Calculated properties

scalar-relativistic CCSD(T) gives the Al + Ru system (two neutral atoms in free space) (state: lowest found, energy reference: free atoms) (remark: not checked against measurements) an interaction energy at a separation of 1.2 Å of 37.01 eV, an interaction energy at a separation of 1.3 Å of 22.94 eV, an interaction energy at a separation of 1.4 Å of 13.62 eV, an interaction energy at a separation of 1.5 Å of 7.540 eV, an interaction energy at a separation of 1.6 Å of 3.626 eV and an interaction energy at a separation of 2 Å of -1.906 eV.
scalar-relativistic MP2 gives the Zr + Nb system (two neutral atoms in free space) (state: lowest found, energy reference: free atoms) (remark: not checked against measurements) an interaction energy at a separation of 1 Å of 189.3 eV, an interaction energy at a separation of 1.1 Å of 115.8 eV, an interaction energy at a separation of 1.2 Å of 70.37 eV, an interaction energy at a separation of 1.3 Å of 41.17 eV and an interaction energy at a separation of 1.4 Å of 22.52 eV.
scalar-relativistic r2SCAN gives the Al + Ga system (two neutral atoms in free space) (state: lowest found, energy reference: free atoms) (remark: not checked against measurements) an interaction energy at a separation of 1.1 Å of 41.42 eV, an interaction energy at a separation of 1.2 Å of 27.93 eV, an interaction energy at a separation of 1.3 Å of 18.97 eV, an interaction energy at a separation of 1.4 Å of 12.75 eV, an interaction energy at a separation of 1.5 Å of 8.323 eV and an interaction energy at a separation of 1.6 Å of 5.141 eV.
scalar-relativistic r2SCAN predicts that the Co + Zr system (two neutral atoms in free space) (state: lowest found, energy reference: free atoms) (remark: not checked against measurements; r2SCAN's free Co atom has a configuration that isn't the lowest in CCSD(T); r2SCAN's free Zr atom has a configuration that isn't the lowest in CCSD(T)) has an interaction energy at a separation of 1.5 Å of 2.650 eV, an interaction energy at a separation of 1.6 Å of -0.259 eV and an interaction energy at a separation of 1.8 Å of -2.475 eV.
scalar-relativistic LDA gives the Cr + Rh system (two neutral atoms in free space) (state: lowest found, energy reference: free atoms) (remark: not checked against measurements) an interaction energy at a separation of 0.6 Å of 977.3 eV, an interaction energy at a separation of 0.7 Å of 531.7 eV, an interaction energy at a separation of 0.8 Å of 298.1 eV, an interaction energy at a separation of 0.9 Å of 172.8 eV, an interaction energy at a separation of 1 Å of 101.4 eV and an interaction energy at a separation of 1.1 Å of 58.76 eV.
scalar-relativistic Hartree-Fock predicts that an isolated pair of neutral Pd and Cd atoms (lowest electronic state found, relative to the separate atoms) (remark: not checked against measurements) has an interaction energy at a separation of 1.4 Å of 47.42 eV, an interaction energy at a separation of 1.5 Å of 31.19 eV, an interaction energy at a separation of 1.6 Å of 20.14 eV, an interaction energy at a separation of 1.8 Å of 8.124 eV, an interaction energy at a separation of 2 Å of 3.023 eV and an interaction energy at a separation of 2.2 Å of 0.927 eV.
scalar-relativistic PBE0 predicts that the N + Ca system (two neutral atoms in free space) (state: lowest found, energy reference: free atoms) (remark: not checked against measurements) has an interaction energy at a separation of 0.35 Å of 920.9 eV, an interaction energy at a separation of 0.4 Å of 667.9 eV, an interaction energy at a separation of 0.45 Å of 501.0 eV, an interaction energy at a separation of 0.6 Å of 219.6 eV, an interaction energy at a separation of 0.7 Å of 122.9 eV and an interaction energy at a separation of 0.8 Å of 68.97 eV.
scalar-relativistic r2SCAN predicts that the Mn + Xe system (two neutral atoms in free space) (state: lowest found, energy reference: free atoms) (remark: not checked against measurements) has an interaction energy at a separation of 1.3 Å of 51.00 eV, an interaction energy at a separation of 1.4 Å of 34.72 eV, an interaction energy at a separation of 1.5 Å of 23.96 eV, an interaction energy at a separation of 1.6 Å of 16.76 eV, an interaction energy at a separation of 1.8 Å of 8.418 eV and an interaction energy at a separation of 2 Å of 4.205 eV.
scalar-relativistic ωB97M-V gives the Ca + Cs system (two neutral atoms in free space) (state: lowest found, energy reference: free atoms) (remark: not checked against measurements) an interaction energy at a separation of 1.2 Å of 96.18 eV, an interaction energy at a separation of 1.3 Å of 69.51 eV, an interaction energy at a separation of 1.4 Å of 50.72 eV, an interaction energy at a separation of 1.5 Å of 36.93 eV, an interaction energy at a separation of 1.6 Å of 27.22 eV and an interaction energy at a separation of 1.8 Å of 15.08 eV.
scalar-relativistic PBE0 predicts that an isolated pair of neutral B and W atoms (lowest electronic state found, relative to the separate atoms) (remark: not checked against measurements) has an interaction energy at a separation of 0.45 Å of 791.4 eV, an interaction energy at a separation of 0.5 Å of 576.4 eV and an interaction energy at a separation of 0.6 Å of 323.1 eV.
scalar-relativistic LDA predicts that the Te + Hf system (two neutral atoms in free space) (state: lowest found, energy reference: free atoms) (remark: not checked against measurements) has an interaction energy at a separation of 0.4 Å of 8180.3 eV, an interaction energy at a separation of 0.45 Å of 5627.2 eV, an interaction energy at a separation of 0.5 Å of 3993.8 eV, an interaction energy at a separation of 0.6 Å of 2165.4 eV, an interaction energy at a separation of 0.7 Å of 1234.3 eV and an interaction energy at a separation of 0.8 Å of 725.3 eV.
scalar-relativistic LDA predicts that the Be + O system (two neutral atoms in free space) (state: lowest found, energy reference: free atoms) (remark: not checked against measurements) has an interaction energy at a separation of 1.2 Å of -5.782 eV.
scalar-relativistic r2SCAN predicts that an isolated pair of neutral Al and Kr atoms (lowest electronic state found, relative to the separate atoms) (remark: not checked against measurements) has an interaction energy at a separation of 0.2 Å of 8891.3 eV, an interaction energy at a separation of 0.25 Å of 5555.2 eV, an interaction energy at a separation of 0.3 Å of 3620.7 eV, an interaction energy at a separation of 0.35 Å of 2466.3 eV, an interaction energy at a separation of 0.4 Å of 1753.8 eV and an interaction energy at a separation of 0.45 Å of 1294.8 eV.
scalar-relativistic ωB97M-V gives the Sr + W system (two neutral atoms in free space) (state: lowest found, energy reference: free atoms) (remark: not checked against measurements) an interaction energy at a separation of 0.8 Å of 586.3 eV, an interaction energy at a separation of 0.9 Å of 362.9 eV and an interaction energy at a separation of 1 Å of 228.4 eV.
scalar-relativistic CCSD(T) gives the Se + Ag system (two neutral atoms in free space) (state: lowest found, energy reference: free atoms) (remark: not checked against measurements) an interaction energy at a separation of 1 Å of 178.2 eV, an interaction energy at a separation of 1.1 Å of 109.8 eV, an interaction energy at a separation of 1.2 Å of 68.45 eV, an interaction energy at a separation of 1.3 Å of 42.80 eV, an interaction energy at a separation of 1.4 Å of 26.66 eV and an interaction energy at a separation of 1.5 Å of 16.30 eV.
scalar-relativistic MP2 gives an isolated pair of neutral Cl and Cr atoms (lowest electronic state found, relative to the separate atoms) (remark: not checked against measurements) an interaction energy at a separation of 0.5 Å of 841.7 eV, an interaction energy at a separation of 0.6 Å of 495.6 eV, an interaction energy at a separation of 0.7 Å of 298.2 eV, an interaction energy at a separation of 0.8 Å of 174.5 eV, an interaction energy at a separation of 0.9 Å of 104.1 eV and an interaction energy at a separation of 1 Å of 65.86 eV.
scalar-relativistic Hartree-Fock predicts that the Ca + Mn system (two neutral atoms in free space) (state: lowest found, energy reference: free atoms) (remark: not checked against measurements) has an interaction energy at a separation of 0.5 Å of 969.9 eV, an interaction energy at a separation of 0.6 Å of 542.1 eV, an interaction energy at a separation of 0.7 Å of 298.4 eV, an interaction energy at a separation of 0.8 Å of 177.6 eV, an interaction energy at a separation of 0.9 Å of 114.1 eV and an interaction energy at a separation of 1 Å of 75.66 eV.
scalar-relativistic LDA predicts that an isolated pair of neutral Mo and Sn atoms (lowest electronic state found, relative to the separate atoms) (remark: not checked against measurements) has an interaction energy at a separation of 0.35 Å of 8284.3 eV, an interaction energy at a separation of 0.4 Å of 5676.1 eV, an interaction energy at a separation of 0.45 Å of 4056.6 eV, an interaction energy at a separation of 0.5 Å of 3006.7 eV, an interaction energy at a separation of 0.6 Å of 1725.8 eV and an interaction energy at a separation of 0.7 Å of 1002.6 eV.
scalar-relativistic LDA predicts that the Cd + Ba system (two neutral atoms in free space) (state: lowest found, energy reference: free atoms) (remark: not checked against measurements) has an interaction energy at a separation of 2.4 Å of 2.039 eV, an interaction energy at a separation of 2.6 Å of 1.035 eV, an interaction energy at a separation of 2.8 Å of 0.514 eV, an interaction energy at a separation of 3 Å of 0.216 eV, an interaction energy at a separation of 3.25 Å of -0.093 eV and an interaction energy at a separation of 3.5 Å of -0.227 eV.
scalar-relativistic PBE0 gives the Ne + Rh system (two neutral atoms in free space) (state: lowest found, energy reference: free atoms) (remark: not checked against measurements) an interaction energy at a separation of 1.8 Å of 2.096 eV, an interaction energy at a separation of 2 Å of 1.070 eV, an interaction energy at a separation of 2.2 Å of 0.516 eV, an interaction energy at a separation of 2.4 Å of 0.262 eV, an interaction energy at a separation of 2.6 Å of 0.138 eV and an interaction energy at a separation of 2.8 Å of 0.072 eV.
scalar-relativistic CCSD(T) gives an isolated pair of neutral Cu and Hf atoms (lowest electronic state found, relative to the separate atoms) (remark: not checked against measurements) an interaction energy at a separation of 0.35 Å of 7439.4 eV, an interaction energy at a separation of 0.8 Å of 401.5 eV and an interaction energy at a separation of 0.9 Å of 233.8 eV.
scalar-relativistic MP2 gives an isolated pair of neutral Y and Tc atoms (lowest electronic state found, relative to the separate atoms) (remark: not checked against measurements; less sure, as one determinant describes the pair poorly) an interaction energy at a separation of 0.6 Å of 1370.7 eV and an interaction energy at a separation of 2 Å of -2.781 eV.
scalar-relativistic Hartree-Fock gives the Cr + Ge system (two neutral atoms in free space) (state: lowest found, energy reference: free atoms) (remark: not checked against measurements) an interaction energy at a separation of 2 Å of 1.516 eV and an interaction energy at a separation of 2.2 Å of 0.155 eV.
scalar-relativistic PBE0 predicts that a homonuclear pair of neutral neon atoms in isolation (state: lowest found, energy reference: free atoms) (remark: the same calculation in r2SCAN missed its lab check on noble gases' repulsion below 80 eV) has an interaction energy at a separation of 0.35 Å of 731.8 eV, an interaction energy at a separation of 0.4 Å of 513.7 eV, an interaction energy at a separation of 0.45 Å of 367.8 eV, an interaction energy at a separation of 0.5 Å of 268.6 eV, an interaction energy at a separation of 0.6 Å of 152.5 eV and an interaction energy at a separation of 0.7 Å of 95.01 eV.